First-principles data

crystal	symmetry	functional	K [GPa]	shear modulus [GPa]	elastic modulus (E) [GPa]
lithium nickel oxide (LiNiO2)	C2/m, no. 12	r2SCAN	140	83	207
KAl2Ge	P4/nmm	r2SCAN	29	10	26
RhP3	Im-3	r2SCAN	162	109	268
BaSn(BO3)2	R-3	r2SCAN	108	43	114